Calculated properties

Compound, Case, Theory, Remark, net Rh deposition per ALD cycle at 400 °C [atoms/nm²]
"thermal ALD of Rh on Rh(211) from Rh(EtCp)(chd), then HCOOH", "doses: 10 Pa for 2 s then 100 Pa for 10 s, with 5 s purges, chd: 1,3-cyclohexadiene", a mean-field microkinetic model on RPBE//rev-vdW-DF2 (worse than guessing on published processes), "this model missed its lab check; every site acts as a step edge in the model; the precursor already loosens a ligand as it lands; the model has no sink for the precursor's carbon, so any that stays limits growth; self-limited growth; growth that counts as self-limited may still rise with the dose", 1.7